Simulation summary

Crystal; Case; Method; Remark; Quadrupole coupling C_Q of ¹¹⁵In [MHz]
InGaZnO4 in a low-density amorphous state at 4.75 g/cm³; "In atom (bonded to 4 O and 1 H; to 4 O without the defect; 2.12 Å from the defect) at interstitial H (charge -1; as H on metal; nearest metals Zn at 1.7 Å, In at 2.1 Å, Zn at 2.9 Å, In at 2.9 Å and Ga at 3.3 Å)"; HSE06 on r2SCAN geometries; "such values missed their lab check, which had only other elements; a learned potential made the glass; usually not the lowest form at this charge"; -274